Computed values

1. Ba2Ir3O9 in #197: DFT-r2SCAN a-axis lattice constant 9.479 angstrom
2. Sc2Mn2O7 in #227, Y dopant on a Sc site (YSc), 1 in 8: DFT-r2SCAN a-axis lattice constant 9.618 angstrom, average of the 8 shortest interatomic distances from the doping site 2.334 angstrom, ΔV_atom/V_atom 1.304 %
3. Sn3O4 (tritin tetroxide) in #14: HSE06+D3 a-axis lattice constant 8.151 angstrom, lattice constant b 4.853 angstrom, c lattice constant 5.765 angstrom, density ρ 6.137 g/cm^3, ⟨dNN⟩ 2.065 angstrom, conventional-cell β 94.45 deg
4. TiSn3S4Se4 in #6, Al dopant on a Sn site (AlSn) (site 3 of 3), 1 in 6: r²SCAN+D3(BJ) a-axis lattice constant 6.336 angstrom, lattice constant b 3.608 angstrom, c lattice constant 12.18 angstrom, average of the 6 shortest interatomic distances from the doping site 2.516 angstrom, ΔV_atom/V_atom -2.380 %
5. MgTi2C in #166: DFT-r2SCAN a-axis lattice constant 3.088 angstrom, c lattice constant 22.30 angstrom
6. Ge3N4 in I41/amd, Mn substituting for Ge (6-fold site), 1 in 12: DFT-r2SCAN a-axis lattice constant 5.811 angstrom, c lattice constant 8.211 angstrom, average of the 6 shortest interatomic distances from the doping site 1.987 angstrom, ΔV_atom/V_atom -0.297 %
7. CsAlTe2 in C2/c, Se substituting for Te, 1 in 24: DFT-HSE06 a-axis lattice constant 8.442 angstrom, lattice constant b 13.43 angstrom, c lattice constant 6.554 angstrom, average of the 2 shortest interatomic distances from the doping site 2.396 angstrom, ΔV_atom/V_atom -0.599 %
8. KAg3ZrSe4 in #215: DFT-r2SCAN a-axis lattice constant 6.487 angstrom, density ρ 4.682 g/cm^3, ⟨dNN⟩ 2.660 angstrom, average distance from Se to its 5 nearest neighbors 2.761 angstrom
9. 2H-ScCuO2 in P63/mmc, V substituting for Cu, 25% V: DFT-r2SCAN a-axis lattice constant 3.208 angstrom, c lattice constant 11.48 angstrom, average of the 2 shortest interatomic distances from the doping site 1.930 angstrom, ΔV_atom/V_atom 0.621 %
10. A7 antimony, substitutional Fe (FeSb), 1 in 32: DFT-r2SCAN a-axis lattice constant 4.263 angstrom, c lattice constant 11.64 angstrom, average of the 6 shortest interatomic distances from the doping site 2.720 angstrom, ΔV_atom/V_atom -3.321 %
11. CaPt3B in #187, C dopant on a B site (CB), 1 in 6: DFT-r2SCAN a-axis lattice constant 5.463 angstrom, c lattice constant 2.988 angstrom, average of the 6 shortest interatomic distances from the doping site 2.157 angstrom, ΔV_atom/V_atom -0.250 %
12. tetragonal AIS, Ge dopant on an In site (GeIn), 1 in 8: DFT-r2SCAN a-axis lattice constant 5.887 angstrom, c lattice constant 11.29 angstrom, average of the 4 shortest interatomic distances from the doping site 2.384 angstrom, ΔV_atom/V_atom -0.638 %